Computed values

According to optB86b-vdW, PtSi2 (space group #225) has an average volume per atom of 16.3 Å^3/atom.
According to r²SCAN+SOC, Ca2Pt3Zn (space group R-3m) has an average volume per atom of 18.3 Å^3/atom.
At the r²SCAN level, Cd3Al2O6 (space group #139) (at 6 GPa) shows an average volume per atom of 10.9 Å^3/atom.
According to GGA-PBEsol, ordered In0.5Al0.5As0.75Sb0.25 (space group #25) has an average volume per atom of 26.8 Å^3/atom.